Simulation summary

crystal	space group	functional	remark	theoretical band gap Eg [eV]
SmCoGa₄	Cmcm, #63	r2SCAN	4f levels left out	0.0